Simulation summary

Ir1 La8 Ni2 (C2/m, no. 12) / r2SCAN meta-GGA / D(E_F) with spin-orbit interaction 0.91 per eV per atom / cohesive energy per atom with spin-orbit coupling (SOC) 4.48 eV per atom
Al1 Fe1 Ru2 (Fm-3m, no. 225) / r2SCAN meta-GGA / bulk modulus K 232 GPa